First-principles data

Mo(110), with half a layer of O in threefold hollows (2×1), surface Mo atom (bonded to 2 O and 10 Mo, and to N of the adsorbate; 1.0 Å below the adsorbate-free surface's top heavy atom) beside intact adsorbed Hf(NEtMe)4, coverage 0.55 per nm² / r²SCAN+rVV10 (remark: at best metastable, as a reacted form is lower) / smallest bond length d(Mo–O) 2.08 angstrom / length of the longest molybdenum–oxygen bond 2.12 angstrom / shortest Mo-Mo bond distance 2.53 angstrom / longest Mo–Mo bond length 3.32 angstrom / d(Mo–N_ads) 2.42 angstrom
GaN(10-10), with one F on each top Ga and one H on each top N, Mo atom (in Cl2MoO2; bonded to 2 O and 2 Cl, and to 2 F of the surface) of reacted MoO2Cl2 (turned into Cl2FMoO2 (with F from the slab, on F and Ga)), surface coverage 1.01 nm⁻² / r²SCAN+rVV10 (remark: other products may be lower) / smallest bond length d(Mo–O) 1.65 angstrom / length of the longest molybdenum–oxygen bond 1.83 angstrom / bonded Mo–Cl distance 2.36 angstrom / shortest Mo(adsorbate)–F(surface) bond length 1.85 angstrom / length of the longest bond from molybdenum to surface fluorine 2.47 angstrom / vertical offset Δz from the highest non-H atom of the pre-adsorption surface 1.6 angstrom